Simulation summary

hydroxyl-covered hexagonal La₂O₃(0001) bearing 10.0 OH groups per square nanometer, C atom (in C6H6N; bonded to N and 2 C) of the adsorbed product of the step OH* + aniline → NHPh* + H2O, surface coverage 0.83 nm⁻² by r2SCAN ΔSCF on r2SCAN+rVV10 geometries (remark: not checked against measurements; one of several forms of this termination; the surface is metastable, as it has a lower form; the product may have lower forms; a little less sure, as it converged slowly) → ΔEB(C 1s) relative to C bound to N and 2 C in aniline(g) -2.03 eV, final-state (screening) part of the C 1s shift (relative to C bonded to N and 2 C in gaseous aniline) -1.24 eV
bromine-modified amorphous Al₂O₃ (bare starting surface, 2.7 substitutions/nm², each replacing one O with 2 Br), reaction O(surface) + 2 HBr(g) → 2 Br(surface) + H2O(g), lateral cell area of 1.11 nm² by rev-vdW-DF2//r2SCAN+rVV10 (remark: not checked against measurements; a rebuilt layer, which a real surface needn't reach; one patch of a glass that a learned potential made) → mean energy change of the reaction on going from zero to this coverage -1.28 eV, average ΔE of reaction over the coverage range from 0.9 per nm² to the present coverage -0.93 eV
beta-Ga₂O₃ (space group C2/m), complex of Ga-site Li and O-site Cl, charge +1, spin 1, on the Ga site with 4 O at a mean 1.84 Å and the O site with 3 Ga at a mean 1.91 Å, about Cs symmetry, nucleus: O with 1 Li at 1.84 Å and 2 Ga at 1.89 to 1.99 Å, with the most spin, mean of 2 alike by PBEsol on HSE06 geometries → isotropic ¹⁷O hyperfine constant A_iso -16.9 MHz, uniaxial hyperfine constant b of the oxygen-17 nucleus (A∥ = a + 2b) -46.1 MHz, ¹⁷O quadrupole coupling constant -7.57 MHz, Voronoi spin population of the atom 0.603 electrons
aqueous-phase Ga–O bond scission by HF + H₃O⁺ in the Ga₂O₃ model cluster GaCl₂(H₂O)-OGa(OH)₂(H₂O), 3 extra explicit H2O, [preassociated etchant] = 1 M, via initial coordination of the entering group to the metal by ωB97M-V/C-PCM//B3LYP-D4 (remark: this method missed its lab check; no saddle was found, so a constrained structure stands in for it; includes the metal's uptake of water; the metal may hold too few waters; forms with a further bridge, which can be much lower, were left out) → ΔG of TS2 vs. separated reactants (Ga–O cleavage, 25 °C) -36.3 kJ/mol
first transition state of the Si-N bond-breaking wet-etch reaction of Si(NH₂)₃-NH₂ (SiN_x cluster model) with aqueous OH⁻, 6 further explicit waters, etchant at 1 mol/L, associative path; at this point: Si-O forms by ωB97M-V/SMD//B3LYP-D4 → Wiberg bond order between the central Si and the leaving N 0.72, central Si atomic charge (IAO) 1.72 e, net atomic charge of the leaving N from IAO population analysis -1.01 e, forming-bond Si–O Wiberg index 0.15
4H-SiC, complex of a C monovacancy and Si-site Sc, 4H polytype, charge 0, spin 1/2, on the hexagonal site of C and the quasi-cubic site of Si, about Cs symmetry, nucleus: Si with 3 C at 1.85 to 1.90 Å, 3.23 Å from the atom with the most spin, mean of 2 alike by r2SCAN on HSE06 geometries (remark: the isotropic part lacks core polarization) → ²⁹Si isotropic hyperfine coupling constant -48.0 MHz, ²⁹Si dipolar hyperfine coupling T (A∥ = a_iso + 2T) -8.02 MHz
rutile SnO2 (space group P42/mnm), Ta on Sn's site next to Zn on Sn's site, charge +1, spin 1, about C1 symmetry, nucleus: O with 2 Sn at 2.19 to 2.21 Å and 1 Zn at 2.22 Å, 2.88 Å from the atom with the most spin by DD-PBE0 on HSE06 geometries → isotropic ¹⁷O hyperfine constant A_iso -25.1 MHz, uniaxial hyperfine constant b of the oxygen-17 nucleus (A∥ = a + 2b) -66.6 MHz, ¹⁷O quadrupole coupling constant -13.7 MHz, Voronoi spin population of the atom 0.928 electrons
bare Ge(100) in the p(2×2) buckled-dimer reconstruction, C atom (bonded to 3 H and Al; one of 2 alike) of intact adsorbed AlMe2(OiPr), surface coverage 0.78 nm⁻² by PBEsol ΔSCF on r2SCAN+rVV10 geometries (remark: not checked against measurements) → C 1s binding energy shift relative to C bonded to 3 H and Al in gas-phase AlMe2(OiPr) -1.64 eV
aqueous ligand substitution [MoO(OH)₃(H₂O)] + C₅H₈O₂ → [MoO(C₅H₇O₂)(OH)₂(H₂O)] + H₂O, ligand, in any protonation state: acetylacetonate by PBE0-D3(BJ)/SMD//B3LYP-D4 with no outer waters (remark: not checked against measurements, and ωB97M-V/SMD's mean absolute error on binding constants is 9.3 log units) → base-10 logarithm of the equilibrium constant at 25 °C 5.7
amorphous In-Zn-O with In:Zn = 2:1, O atom (bonded to 2 In and 2 Zn; 3.40 Å from the defect) at interstitial H (charge -1; as a hydroxyl; nearest metals Zn at 2.4 Å, In at 2.8 Å, In at 2.9 Å, In at 3.0 Å and In at 3.1 Å) by r²SCAN (remark: such values missed their lab check; a learned potential made the glass; metals trap two of the electrons, and in HSE06 such forms are almost never as stable as charge +1) → oxygen-17 quadrupolar coupling C_Q 3.22 MHz, EFG asymmetry parameter η 0.87
gaseous GeH2(GeH3), name: (germyl)dihydridogermanium by binary-encounter-Bethe (BEB) theory on G0W0 levels//ωB97X-D3(BJ) (remark: this method missed its lab check) → peak value of the total electron ionisation cross-section Q_ion 9.93 Å²
adsorbate-free Pd(111), C atom (bonded to 3 H and N; one of 6 alike) of intact adsorbed HfCp(NMe2)3, surface coverage 0.95 nm⁻² by r2SCAN ΔSCF on r2SCAN+rVV10 geometries (remark: not checked against measurements) → chemical shift ΔEb of the C 1s core level, vacuum-referenced by adding the adsorbate-free surface's work function, relative to C bound to 3 H and N in an isolated HfCp(NMe2)3 molecule -0.12 eV, initial-state part of the C 1s shift (relative to C bonded to 3 H and N in gaseous HfCp(NMe2)3, after adding the adsorbate-free surface's work function) 2.19 eV, final-state (screening) part of the C 1s shift (relative to C bonded to 3 H and N in gaseous HfCp(NMe2)3, after adding the adsorbate-free surface's work function) -2.31 eV
monoclinic HfO₂ (space group P2₁/c), complex of a Hf monovacancy and O-site S, charge -1, spin 1/2, on the O site with 3 Hf at a mean 2.08 Å, about C1 symmetry, nucleus: O with 1 S at 1.61 Å and 2 Hf at 2.12 to 2.32 Å, 1.61 Å from the atom with the most spin by PBEsol on HSE06 geometries (remark: this charge is never the stable one) → isotropic ¹⁷O hyperfine constant A_iso -4.13 MHz, uniaxial hyperfine constant b of the oxygen-17 nucleus (A∥ = a + 2b) -16.5 MHz, ¹⁷O quadrupole coupling constant -8.81 MHz, Voronoi spin population of the atom 0.102 electrons
amorphous InGaZnO₄ quenched at 3 K/ps, O atom (bonded to 4 In; to 3 In without the defect; 3.93 Å from the defect) at an O vacancy (charge +2; the missing O was bonded to 2 In and 2 Zn; nearest metals Zn at 2.1 Å, In at 2.2 Å, In at 2.3 Å, Zn at 2.5 Å and Ga at 2.7 Å) by LAK on r2SCAN geometries (remark: such values missed their lab check; a learned potential made the glass; includes a lasting rearrangement of the glass) → oxygen-17 quadrupolar coupling C_Q 2.69 MHz
β-Si₃N₄(0001) with 6.0 NH₂/nm² and 6.0 NH/nm², band of the wag of CH2 bonded to C and Ru (the lower in wavenumber of 2 such; one mode per cell) at the reacting site after the step Ru(dmbd)(CO)3 → Ru(dmbd)(CO)2* + CO (dmbd = 2,3-dimethylbutadiene), lateral cell size 1.5 nm² by r2SCAN+rVV10 (remark: such values missed their lab check in r2SCAN+rVV10; the product may have lower forms) → harmonic frequency 895 cm-1, harmonic wavenumber with deuterium substituted for hydrogen 701 cm-1
amorphous In₂O₃ (a-In₂O₃), O atom (of a hydroxyl; neighbours In at 2.22 Å (which has 5 O), In at 2.30 Å (6 O), In at 2.38 Å (6 O); H at 0.980 Å; 0.98 Å from the defect) at interstitial H (charge +1; as a hydroxyl; nearest metals In at 2.4 Å, In at 2.6 Å, In at 2.7 Å, In at 2.9 Å and In at 3.0 Å) by r2SCAN with a full core hole (remark: such values missed their lab check; a learned potential made the glass) → change in oxygen K-edge X-ray absorption onset energy from that of the same atom without the defect 2.16 eV, O K-edge XAS centroid shift vs. the same atom in the defect-free structure 1.06 eV
the reaction Ti(C6H6)2(NH3)* → Ti(C6H6)2* + NH3* on N/Ti-terminated TiN(100) by harmonic transition-state theory on rev-vdW-DF2 (remark: this method missed its lab check on barriers) → log10 of the forward rate coefficient in s⁻¹ at 200 °C 10.8, log10 of the forward rate coefficient in s⁻¹ at 300 °C 11.1, log10 of the forward rate coefficient in s⁻¹ at 400 °C 11.4, log10 kb (s⁻¹ per site, unit coverages) at 300 °C 3.0
Al₀.₇₅Sc₀.₂₅N in the flat-layer P6_3/mmc-type hexagonal structure (planarity imposed), cation sites 6.25% occupied by Zr and 2.08% vacant for charge neutrality, on a wurtzite-phase (0001) template at -1% epitaxial strain, single quasirandom Al₃₂Sc₁₂Zr₃N₄₈ supercell by LDA (remark: not checked against measurements) → a lattice parameter 3.228 Å, c-axis lattice parameter 4.476 Å
amorphous Ga-Zn-O with Ga:Zn = 2:1, O atom (bonded to 2 Ga and 1 Zn; 3.57 Å from the defect) at interstitial H (charge +1; as a hydroxyl; nearest metals Ga at 2.3 Å, Zn at 2.6 Å, Zn at 2.6 Å, Ga at 3.0 Å and Zn at 3.3 Å) by r²SCAN (remark: such values missed their lab check; a learned potential made the glass; the sign means little, as η is near 1) → oxygen-17 quadrupolar coupling C_Q 4.29 MHz, EFG asymmetry parameter η 0.94
reaction AlH(CH3)2* → Al(CH3)2* + H* on Al-terminated γ-TiAl(110) precovered with 3.7 CH3CH(CH3)O per nm², simulation cell of 1.37 nm² in the surface plane by rev-vdW-DF2 (remark: this method missed its lab check on clean surfaces' barriers; the layer rearranges into a higher form than its reference, and a lower one may exist; the search may have missed a lower arrangement of the layer; the barrier may be far too high, as the top wasn't joined to the reactant; no saddle, as the path falls straight to the products; further bonds break past the saddle) → energy at the proposed path's maximum minus that of the non-interacting adsorbed products 1.49 eV
non-crystalline Si₄O₅N₂, reaction Si-O + HBr → Si-Br + H-O of one molecule with one Si-O bond, one representative site, d(Si–O) = 1.64 Å, ∠Si–O–Si = 117°, attacked Si bound to 3 O + 1 N, leaving O to 2 Si by r2SCAN+rVV10 (remark: not checked against measurements; a learned potential made the glass) → energy of the molecular precursor state relative to the gas-phase molecule plus the empty glass 1.33 eV
bare Mo(110), band of the C-C stretch of C bonded to three C and Mo (mixed with the bend of CH bonded to two C and three Mo; one mode per cell) at the reacting site after the step Pt(MeCp)Me3 → Pt(MeCp)Me2* + Me*, 1.1 nm² cell by GGA-PBEsol (remark: such values missed their lab check in r2SCAN+rVV10; other bonds also changed, which the equation doesn't show; the product may have lower forms) → harmonic frequency 812 cm-1
lone Cu adatom on the Ga-alloyed Al(111) surface, with Ga in 25% of top-layer sites by RPBE (remark: not checked against measurements; the adatom is metastable, as it's lower once it enters or rearranges the surface; the added element's arrangement is assumed) → ΔE_hop, easy direction 0.146 eV, adatom–surface atom exchange barrier, Eex 0.176 eV
hydroxyl-covered anatase TiO₂(001) with a terminal OH density of 4.7 × 10¹⁴ cm⁻², Ta atom (in C10H31N5Ta; bonded to 5 N, and to O of the surface) of reacted Ta(NMe2)5 (turned into C10H31N5Ta (with H from the slab, on O)), surface coverage 0.78 nm⁻² by HSE06 ΔSCF on r2SCAN+rVV10 geometries (remark: its lab check passed, but had no case like this; the real surface's full reconstruction is left out; its calibration, in a metal, may not carry over; other products may be lower; less sure for a transition metal in a compound) → Ta 4f7/2 core ionization energy (relative to the vacuum level of the surface with no adsorbate, calibrated using one experimental peak) 29.83 eV